r²SCAN predicts that Sc on Hf's site next to Ti on Hf's site in HfO2 in Pca21 (remark: the host may rearrange around Sc_Hf–Ti_Hf(+2); the host may rearrange around Sc_Hf(+1)) has a pairing energy for (Sc_Hf-Ti_Hf)²⁺ from Sc_Hf⁺ + Ti_Hf⁺ (positive = bound) of 0.01 eV.